Computed values

The etch step (*O)3SiF + HF(g) + H2O(g) → (*O)2SiF2 + *OH + H2O(g) (HF breaking the Si-O back bond, with H2O as the proton's relay) on amorphous SiO2 with 1.4 free OH per nm² (at the Si that starts bonded to F at 1.58, O at 1.62, O at 1.64 and O at 1.66 Å, whose 1.66 Å bond breaks, 1.45 nm² cell) was studied in HSE06-D3(BJ)//r²SCAN+rVV10 (remark: one patch of a glass that a learned potential made; one site of one small amorphous model; the surface is metastable, as it has a lower form), where its computed gap of the thin slab with its surface states (before the step) equals 6.88 eV, its highest occupied level of the slab (before the step, relative to vacuum) equals -8.99 eV, its lowest unoccupied level of the slab (before the step, relative to vacuum) equals -2.11 eV and its computed gap of the thin slab with its surface states (at the transition state) equals 6.72 eV.

the aqueous oxidation of the Si-Si bond of SiHF-Si on an edge of a ten-atom cage cut from silicon and capped with H, as on a (100) face (a cluster model of silicon) by peracetic acid (3 additional explicit water molecules, 1 M etchant, stepwise oxidation) was studied in PBE0-D3(BJ)/SMD//B3LYP-D4 (remark: this method missed its lab check; a structure keeps a stray imaginary mode), where its Gibbs energy barrier at 25 °C (largest rise from the reactants or any minimum reached first) equals 60.5 kJ/mol and its log10 of the Eyring rate per bond in s⁻¹ (25 °C, 1 mol/L of etchant) equals 2.2.

a single Rh_ad on clean NiSi(010) (standard Pnma setting, b shorter than a and c) was studied in transition-state theory on rev-vdW-DF2 with r²SCAN+rVV10's prefactor (remark: the same calculation in r2SCAN+rVV10 missed its lab check on barriers; the thin slab distorts; the surface is metastable, as it has a lower form), where its rate per path of hopping in the second easiest direction (25 °C) equals 8.3e-35 s⁻¹, its rate per path of hopping in the second easiest direction (100 °C) equals 2.2e-25 s⁻¹, its rate per path of hopping in the second easiest direction (250 °C) equals 1.3e-14 s⁻¹ and its rate per path of hopping in the second easiest direction (400 °C) equals 1.2e-08 s⁻¹.

W(i) in monoclinic HfO2 (P21/c, no. 14) (at the energy minimum of the migration path) was studied in HSE (remark: a rival form or path lies close; not checked against measurements), where its lowest principal value of the elastic dipole (positive if it expands the crystal) (charge +2, Fermi level at the valence band top) equals 8.8 eV, its middle principal value of the elastic dipole (positive if it expands the crystal) (charge +2, Fermi level at the valence band top) equals 21.8 eV and its highest principal value of the elastic dipole (positive if it expands the crystal) (charge +2, Fermi level at the valence band top) equals 22.8 eV.

the reaction NH* → H* + N* on Si-terminated C54-TiSi2(111) was studied in optB88-vdW//rev-vdW-DF2 (remark: not checked against measurements), where its reaction energy (each species adsorbed separately) equals -0.20 eV.

Within DFT-LDA, GaN (wurtzite), Mg content 4.17% and Nb content 2.08% of cation sites (relaxed lattice parameters and positions (zero stress), one Ga45Mg2NbN48 SQS, no configurational averaging) (remark: not checked against measurements) is found to have an electromechanical coupling kt² of 2.1 %.

P(Al) in α-Al2O3 (q = +2, defect density 1×10²⁰ cm⁻³, without phonon-carrier scattering, orientational average) was studied in PBEsol (partly with r²SCAN force constants) + T-matrix and Boltzmann transport (remark: the same calculation in r2SCAN missed its lab check on dopants that give free carriers), where its lattice thermal conductivity at 300 K (with only the defect's mass change) equals 36.4 W/(m K).

Mn solute atom at the [001] symmetric tilt Σ5 (310) grain boundary in face-centred cubic Cu (1 solute atom per 0.81 nm²) was studied in r²SCAN (remark: not checked against measurements), where its free-surface segregation energy from a substitutional site in bulk Cu (negative if bound) (solute left where the cleavage finds it) equals -0.15 eV.

Within r²SCAN+rVV10 on rev-vdW-DF2 geometries, an ordered monolayer of the phosphonic acid C12H27O3P (R-PO(OH)2 → RPO3* + H2, R = dodecyl) on (111) face of bare gold (4.58 × 10¹⁴ molecules/cm², 1 per cell) (remark: this kind of calculation missed its lab check; such changes were mostly too negative; without the herringbone reconstruction) is found to have a change in work function on coating of 0.29 eV.

Within HSE, polar orthorhombic (Pca21) Hf0.5Zr0.5O2 with La on 18.8% of the cation sites and compensating vacancies on 4.69% of the O sites (stress-free, one quasi-random Hf13Zr13La6O61 cell) (remark: not checked against measurements; the polar phase is strongly distorted) is found to have a mean optical permittivity of 4.42.

Within RPBE//r²SCAN+rVV10, the reaction 1/2 F2(g) → F(surface) on initially bare NiAl(110), after adsorbing 26.0 F per nm² (0.92 nm² cell) (remark: r2SCAN+rVV10 missed its lab check; a rebuilt layer, which a real surface needn't reach) is found to have a mean reaction energy (from zero up to this coverage) of -3.87 eV and a mean reaction energy (from 17.3 per nm² up to this coverage) of -3.87 eV.

the gas-phase ion-pair formation e⁻ + SbCl2(SMe) → SbCl2⁺ + SMe⁻ + e⁻ was studied in CCSD(T)//ωB97X-D3(BJ) (remark: not checked against measurements), where its thermochemical threshold energy at 0 K equals 9.01 eV.

V(N) in Si2N2O (Cmc21, no. 36) (charge 0, spin 1/2, about C1 symmetry, nucleus: N with 3 Si at 1.71 to 1.73 Å, 1.72 Å from the atom with the most spin) was studied in HSE (remark: a lower, rearranged state exists; the state is in doubt), where its principal ¹⁴N hyperfine value (smallest in size) equals 16.2 MHz, its principal ¹⁴N hyperfine value (middle in size) equals 16.6 MHz, its principal ¹⁴N hyperfine value (largest in size) equals 21.9 MHz and its core-polarization part of the isotropic ¹⁴N hyperfine coupling equals -1.21 MHz.

Within r²SCAN, an In atom (with a share of the trapped electrons; neighbours O at 2.08, 2.17, 2.22 and 2.25 Å; nearest metal In at 3.04 Å; 1.56 Å from the defect) at an O vacancy (charge 0; the missing O was bonded to 4 In; nearest metals In at 1.6 Å, In at 1.8 Å, In at 2.4 Å, In at 2.5 Å and In at 3.7 Å) in a-In2O3 (remark: a learned potential made the glass) is found to have a gain of s electrons in the atom's sphere (relative to the same atom without the defect) of 0.09.

Within DLPNO-CCSD(T)/CBS//B3LYP-D4 plus ωB97M-V/SMD solvation, the aqueous cleavage of the Si-C bond of Si(OH)3-CH2Cl (a cluster model of a low-k film, as made or after a plasma) by water (pure water, 3 explicit water molecules added, via the associative pathway) (remark: this method missed its lab check) is found to have a Gibbs energy barrier at 25 °C (largest rise from the reactants or any minimum reached first) of 180.3 kJ/mol and a log10 of the Eyring rate per bond in s⁻¹ (25 °C, in pure water) of -18.8.

A Mg(Zn)-F(i) pair in ZnGaInO4 (P2/m, no. 10) (Ga and Zn ordered in rows, charge 0, spin 1/2, about C1 symmetry, nucleus: O with 1 Ga at 1.81 Å, 1 Zn at 2.08 Å and 1 Mg at 2.18 Å, with the most spin) was studied in HSE (remark: a lower, rearranged state exists), where its net p spin on the atom (in its PAW sphere) equals 0.537 electrons.